Calculated properties

Q: What does GGA-PBEsol give for Sr6SiGeO2 (Imm2) (remark: doubtful: the gap is so narrow that the bands may be crossed or inverted)?
A: The computed band gap Eg is 0.07 eV.